methylated amorphous SiO2 (a model of SiOCH), with 2.8 Si-CH3 and 1.4 OH per nm², SiHCl3 adsorbed, 1.45 nm² cell, gas at 10 Pa; transition-state theory on ωB97M-V//r2SCAN+rVV10 (remark: not checked against measurements; one patch of a glass that a learned potential made; the slab may have a lower form); log10 of the equilibrium fractional coverage by the intact molecule, ignoring reactions (250 °C): -7.5
clean tungsten (110) surface, (cyclopentadienyl)tris(dimethylamido)hafnium adsorbed on a full inhibitor layer of trichloro(propyl)silane (bound by Si(nPr)Cl3 → SiC3H7* + 3 Cl*; 1.3 per nm²), less one molecule per cell,, A = 1.48 nm², P = 10 Pa; transition-state theory on r2SCAN+rVV10 (remark: not checked against measurements; the inhibitors move aside, over an unknown barrier; with estimated vibrations); log10 of the equilibrium fractional coverage by the intact molecule, ignoring reactions (250 °C): 0.0
amorphous Si3N4 with 4.3 NH2 and 4.3 NH per nm², tetrakis(dimethylamido)hafnium adsorbed on a full inhibitor layer of butanal (bound by butanal → C4H8O*; 0.9 per nm²), 1.16 nm² cell, gas at 10 Pa; transition-state theory on r2SCAN+rVV10 (remark: not checked against measurements; one patch of a glass that a learned potential made; the slab has a lower form; with estimated vibrations); log10 of the equilibrium fractional coverage by the intact molecule, ignoring reactions (250 °C): -9.4
a-Al<sub>2</sub>O<sub>3</sub> with an OH site density of 7.2 sites/nm², MoCl5 adsorbed on a full inhibitor layer of butylphosphonic acid (bound by BuPO3H2 + OH* → PC4H10O3* + H2O; 5.4 per nm²), A = 1.11 nm², P = 10 Pa; transition-state theory on optB88-vdW//r2SCAN+rVV10 (remark: not checked against measurements; one patch of a glass that a learned potential made; the reference layer relaxed to a lower form; the slab has a lower form; with estimated vibrations); log10 of the equilibrium fractional coverage by the intact molecule, ignoring reactions (400 °C): -8.4
clean ruthenium (0001) surface, methoxo(methyl)bis(methylcyclopentadienyl)hafnium adsorbed on a full inhibitor layer of aniline (bound by aniline → C6H6N* + ½ H2; 1.9 per nm²), less one molecule per cell,, A = 1.57 nm², P = 10 Pa; transition-state theory on rev-vdW-DF2//r2SCAN+rVV10 (remark: not checked against measurements; with estimated vibrations); log10 of the equilibrium fractional coverage by the intact molecule, ignoring reactions (250 °C): -2.5
bare Cu(111), methanesulfonic acid adsorbed, 0.88 nm² cell, gas at 10 Pa; transition-state theory on rev-vdW-DF2//r2SCAN+rVV10 (remark: this method missed its lab check on desorption); log10 of the equilibrium fractional coverage by the intact molecule, ignoring reactions (250 °C): -8.0
bare Mo(110), Mo(CO)6 adsorbed on a full inhibitor layer of butyl(dimethylamino)dimethylsilane (bound by SiMe2(nBu)(NMe2) → SiC8H20N* + ½ H2; 2.0 per nm²), less one molecule per cell,, 1.54 nm² cell, gas at 10 Pa; transition-state theory on r2SCAN+rVV10 (remark: not checked against measurements; with estimated vibrations); log10 of the equilibrium fractional coverage by the intact molecule, ignoring reactions (250 °C): -10.3
amorphous HfO2 with 6.7 OH per nm², MoO2Cl2 adsorbed on a full inhibitor layer of trimethoxy(propyl)silane (bound by Si(nPr)(OMe)3 + H* → SiC5H13O2* + CH4O; 2.5 per nm²), 1.19 nm² cell, gas at 10 Pa; transition-state theory on rev-vdW-DF2//r2SCAN+rVV10 (remark: not checked against measurements; one patch of a glass that a learned potential made; with estimated vibrations); log10 of the equilibrium fractional coverage by the intact molecule, ignoring reactions (400 °C): -10.8
hydroxylated (-111) surface of monoclinic ZrO<sub>2</sub>, with 4.5 bridging OH groups per nm², HfCl4 adsorbed on a full inhibitor layer of acetylacetone (enol) (bound by Hacac + OH* → C5H7O2* + H2O; 3.0 per nm²), less one molecule per cell,, A = 1.33 nm², P = 10 Pa; transition-state theory on HSE06-D3(BJ)//r2SCAN+rVV10 (remark: not checked against measurements; the reference layer relaxed to a lower form; with estimated vibrations); log10 of the equilibrium fractional coverage by the intact molecule, ignoring reactions (250 °C): 0.0
bare TiN(100), H2 adsorbed on a full inhibitor layer of pyridine (bound by pyridine → C5H4N* + ½ H2; 4.5 per nm²), 1.78 nm² cell, gas at 10 Pa; transition-state theory on optB88-vdW//r2SCAN+rVV10 (remark: r2SCAN+rVV10 missed its lab check on layers' densities and losses); log10 of the equilibrium fractional coverage by the intact molecule, ignoring reactions (250 °C): -9.2